| Crystal | Symmetry | System | Method | Tensile surface stress averaged over directions [N/m] |
|---|---|---|---|---|
| (110) Sr4YIn5 surface | P4/mmm, tetragonal | outermost layer Sr4YIn5, subsurface Sr4YIn5 | r2SCAN | 0.6 |
| (001) MgIn2SnAs4 surface | I-42m, tetragonal | outermost layer a half-occupied layer of In, subsurface 2 As | r²SCAN+rVV10 | 0.3 |
| (100) AgCuPSe4 surface | I-4, tetragonal | outermost layer Se, subsurface Se and AgCuP | r²SCAN+rVV10 | 0.1 |
| (131) Ni5Ge3 surface | C2/c, monoclinic | outermost layer Ni10Ge6, subsurface Ge | r2SCAN | 2.8 |
| (100) Ni3Al7 surface | Im-3m, cubic | outermost layer a half-occupied layer of Al, subsurface NiAl4 | r2SCAN | 1.4 |
| (100) C7H12AgNO3S surface | C2, monoclinic | outermost layer H, subsurface C, a half-occupied layer of H, Ag, S and H | r²SCAN+rVV10 | 0.0 |
| (001) MgPt5Ge surface | P4/mmm, tetragonal | outermost layer a half-occupied layer of Ge, subsurface 2 Pt | r2SCAN | 0.6 |
| C40 TaSi2 | P6222 | (0001) surface, ending in TaSi2 over TaSi2 | r2SCAN | 4.0 |